We ran PBEsol on orthorhombic Nb$_{6}$AgHg$_{3}$ (space group Amm2, no. 38) and found that its formation energy is 0.06 eV/atom.

When tetragonal HfCuGeSi (space group P4/nmm, no. 129) is calculated with LDA, the density of states within about 0.2 eV of the Fermi level is 0.379 states/eV per atom.

When a Pt dopant on a Co site (next to 6 Co, 3 Cu and 5 Ti) in rhombohedral Ti$_{3}$Co$_{4}$Cu (space group R$\bar{3}$m, no. 166) (substituted fraction x = 1/16) is calculated with PBEsol, the density of states within about 0.4 eV of the Fermi level is 0.780 states/eV per atom, the spin polarisation near the Fermi level is 9.65 %, the net spin moment of the cell is 2.514 μB and the largest spin moment on one atom is 0.323 μB.

We ran PBEsol on monoclinic Mg$_{4}$In$_{2}$AsPN$_{8}$ (space group Pm, no. 6) and found that its electron effective mass is 0.24 m_e.

We ran WC on hexagonal HfMo$_{2}$N$_{3}$ (space group P6$_{3}$22, no. 182) and found that its density of states within about 0.4 eV of the Fermi level is 0.413 states/eV per atom.

When tetragonal La$_{3}$SnO$_{2}$ (space group I4/mmm, no. 139) is calculated with PBEsol, the density of states within about 0.4 eV of the Fermi level is 0.451 states/eV per atom.

We ran r2SCAN+rVV10 on the tetragonal AuAg$_{2}$Sn(100) surface (space group I$\bar{4}$m2, no. 119) (6.5-Å-thick slab) and found that its density of states within about 0.2 eV of the Fermi level is 0.340 states/eV per atom.

We ran HISS on hexagonal RuIr$_{3}$Co$_{3}$ (space group P6$_{3}$/m, no. 176) and found that its density of states within about 0.4 eV of the Fermi level is 0.253 states/eV per atom, its spin polarisation near the Fermi level is 39.90 % and its largest spin moment on one atom is 2.324 μB.